Ge1 Si1 Zr2 (No. 26), superlattice, 1/1 stacking by PET-MAD-S 1.6 (machine-learned potential) => E_f -0.93 eV per atom
Al3 Hf1 Zr1 (No. 9), superlattice, 2/2 stacking by AM05 (remark: doubtful: it includes the strain energy of another functional's geometry) => E_f -0.48 eV per atom
FeCoC (P2/m), 1 + 1 superlattice by r²SCAN (remark: doubtful: it includes the strain energy of another functional's geometry) => E_f 0.22 eV per atom
Fe1 Ir1 Rh6 (No. 187), superlattice, 1/1 stacking by TM (remark: doubtful: it includes the strain energy of another functional's geometry) => E_f -0.01 eV per atom